Formula & System & Theory & Remark & Mo-projected weight of the conduction-band edge [%] & E$_c$(minority spin) − E$_c$(majority spin) [eV] \\
\hline
hexagonal ZnO (P63mc) with Mo substituting for 6.25% of the Zn atoms (2.6×10²¹ cm⁻³) & neutral dopants in a periodic supercell, undoped r2SCAN lattice parameters, without SOC & r²SCAN & not checked against measurements & 3.1 & 0.091 \\